Simulation summary

crystal; symmetry; system; functional; remark; result
HfWO5 (hafnium tungsten oxide); I4mm; on the lattice of TiWO5; GGA-PBEsol; -; "average nearest-neighbour interatomic distance 1.809 Å; Hf-site bond length averaged over the 5 nearest neighbours 1.927 Å"
Ca2NH; P-3m1; -3% uniaxial strain along [0001], other dimensions held; GGA-PBEsol; -; "average nearest-neighbour interatomic distance 2.427 Å; minimum first-shell coordination distance d_min of Ca 2.364 Å; longest center-to-vertex distance in the Ca coordination polyhedron 2.617 Å"
Bi2SSeTe; R3m; +1% biaxial strain in the (0001) plane, other dimensions held; PBE+D3(BJ); -; "average nearest-neighbour interatomic distance 2.960 Å; minimum first-shell coordination distance d_min of S 2.980 Å; longest center-to-vertex distance in the S coordination polyhedron 3.016 Å"
ordered TiGeSe0.5S0.5; P4mm; on the lattice of Zr2Ge2SeS; LDA; -; "average nearest-neighbour interatomic distance 2.659 Å; Ti-site bond length averaged over the 9 nearest neighbours 2.774 Å"
TaSnSe4; -; sheet, +2% biaxial strain in its plane; GGA-PBE; -; "average nearest-neighbour interatomic distance 2.642 Å; z_max − z_min of the atomic positions 3.064 Å; minimum first-shell coordination distance d_min of Se 2.595 Å; longest center-to-vertex distance in the Se coordination polyhedron 2.850 Å"
Hg4TeSeS2; Cm; -; r²SCAN; doubtful; "average nearest-neighbour interatomic distance 2.619 Å; unit-cell parameter a 16.09 Å"
IrCo2Ni intermetallic; Pmmm; +1.2% shear strain between [010] and [001]; GGA-PBE; not the ground state; "average nearest-neighbour interatomic distance 2.499 Å; minimum first-shell coordination distance d_min of Ni 2.523 Å; longest center-to-vertex distance in the Ni coordination polyhedron 2.584 Å"
Sb2SeTe2; -; two-dimensional structure, +1% biaxial strain in its plane; GGA-PBE; -; "average nearest-neighbour interatomic distance 2.985 Å; z_max − z_min of the atomic positions 7.212 Å; minimum first-shell coordination distance d_min of Se 2.850 Å; longest center-to-vertex distance in the Se coordination polyhedron 2.850 Å"
Sn3PtS7Se; R3m; +1% uniaxial strain along [0001], other dimensions held; GGA-PBEsol; -; "average nearest-neighbour interatomic distance 2.477 Å; minimum first-shell coordination distance d_min of Pt 2.387 Å; longest center-to-vertex distance in the Pt coordination polyhedron 2.391 Å"
type-VIII clathrate silicon; -; +3.6% uniaxial strain along [001], other dimensions held; GGA-PBE; -; "average nearest-neighbour interatomic distance 2.384 Å; minimum first-shell coordination distance d_min of Si 2.374 Å; longest center-to-vertex distance in the Si coordination polyhedron 2.446 Å"
Zr3Cu4Si2 (zirconium copper silicide); P-62m; on the lattice of Zr3Cu4Ge2; GGA-PBEsol; -; "average nearest-neighbour interatomic distance 2.512 Å; Si-site bond length averaged over the 9 nearest neighbours 2.660 Å"
W3MoC4; Amm2; +2.25% uniaxial strain along [100], other dimensions held; GGA-PBE; -; "average nearest-neighbour interatomic distance 2.209 Å; minimum first-shell coordination distance d_min of W 2.204 Å; longest center-to-vertex distance in the W coordination polyhedron 2.226 Å"
ordered In0.75Ga0.25N; C2/m; +1.6% biaxial strain in the (001) plane, other dimensions held; GGA-PBEsol; -; "average nearest-neighbour interatomic distance 2.205 Å; minimum first-shell coordination distance d_min of Ga 2.110 Å; longest center-to-vertex distance in the Ga coordination polyhedron 2.329 Å"
TaPbSe2; P-6m2; +4.5% shear strain between [0001] and [1-100]; GGA-PBE; -; "average nearest-neighbour interatomic distance 2.730 Å; minimum first-shell coordination distance d_min of Se 2.608 Å; longest center-to-vertex distance in the Se coordination polyhedron 2.611 Å"
TiAl3N4; Pm-3m; on the lattice of TiGa3N4; GGA-PBE; -; "average nearest-neighbour interatomic distance 2.151 Å; Al-site bond length averaged over the 6 nearest neighbours 2.151 Å"
Cu2Al3 intermetallic; P-3m1; on the lattice of Pd2Al3; GGA-PBEsol; -; "average nearest-neighbour interatomic distance 2.538 Å; Cu-site bond length averaged over the 11 nearest neighbours 2.682 Å"